{"compound": "WReO6", "space_group": "P4/mmm", "system": "neutral O vacancy (next to 2 Re), 32-atom cell", "method": "PBE", "average outward movement of the atoms coordinating the defect site [Å]": 0.081, "max. displacement of host atoms [Å]": 0.141}
{"compound": "Au", "space_group": "I4/mmm, No. 139", "system": "substitutional Li (LiAu), +1.6% biaxial strain in the (001) plane, 1/27 doping", "method": "PBE", "remark": "doubtful: the k-mesh, or the interpolation on it, may be too coarse", "DOS within ~0.4 eV of EF [states/eV per atom]": 0.265}
{"compound": "SnSi3CGe3", "space_group": "Pmm2", "system": "neutral Si-on-Sn antisite, 32-atom cell", "method": "r2SCAN", "average outward movement of the atoms coordinating the defect site [Å]": -0.178, "max. displacement of host atoms [Å]": 0.184}
{"compound": "AgMgN", "space_group": "Pnma, No. 62", "method": "vdW-DF-C09", "calculated VBM–CBM gap [eV]": 0.00}
{"compound": "C16 Zr2Ni", "space_group": "I4/mcm", "system": "(101) surface, 10.2 Å film", "method": "PBE", "work function Φ [eV]": 3.54}
{"compound": "SiO2", "space_group": "P1, No. 1", "measured": "SiO2 (cristobalite): formation enthalpy -909.5 kJ/mol (298 K)", "method": "PBEsol+D3", "remark": "doubtful: it includes the strain energy of another functional's geometry", "E_f [eV/atom]": -2.66}
{"compound": "wolframite InTaO4", "space_group": "P2/c", "method": "r2SCAN", "average distance d_avg from In to the 6 nearest atoms [Å]": 2.170}
{"compound": "AlInN2 (100) surface", "space_group": "Pna21, No. 33", "system": "14.4 Å thick film", "method": "HSE06@PBE", "ionization potential [eV]": 6.11}